Crystal  Space group  Theory  AMSET input static dielectric constant ε0  ħω_po [meV]
monoclinic GaIn3N4  Cm, No. 8  phonons at Γ and the response to a field (r2SCAN)  13.5  73
orthorhombic SiAs2  Pbam  phonons at Γ and the response to a field (r2SCAN+rVV10)  11.0  35
Bi2TeS2  R-3m  phonons at Γ and the response to a field (r2SCAN+rVV10)  79.2  23
alpha-lanthanum(III) sulfide  -  phonons at Γ and the response to a field (r2SCAN+rVV10)  18.5  36